According to HSE06, the (101) facet of bct C (I4/mmm, tetragonal) (10.8 Å film, hydrogen-capped) has an E_vac − E_VBM of 3.57 eV.

According to PBE+D3(BJ), the (110) surface of zinc-blende GaSb (F-43m) (12.8 Å film) has an E_vac − E_VBM of 4.46 eV. In experiments on the (110) surface of GaSb (F-43m), the ionisation energy is 4.79 eV (single crystal, (110) face, 1x1 surface).

At the PBEsol level, the (100) surface of Cu3In2AlO6 (C2/m) (21.1 Å film) shows an E_vac − E_VBM of 5.70 eV.

According to rev-vdW-DF2, a two-dimensional (2D) nanosheet of W2MoS3Se3 (Cm, monoclinic) (1 layer) (remark: doubtful) has an E_vac − E_VBM of 5.71 eV.

According to PBE, a two-dimensional (2D) nanosheet of Sn3GeS4Se4 (remark: doubtful) has an E_vac − E_VBM of 5.97 eV.

At the SCAN level, a (100) film of Mg3H2Cl4 (about 7 Å thick (on the ordered crystal's own axes), with I for the outermost Cl) shows an E_vac − E_VBM of 5.90 eV.

According to r2SCAN, the (010) facet of α-V2O5 (Pmmn, orthorhombic) (17.5 Å film) has an E_vac − E_VBM of 6.90 eV.

According to PBE+D3(BJ), the (100) surface of InGaAl3As5 (Imm2) (8.1 Å film) has an E_vac − E_VBM of 5.03 eV.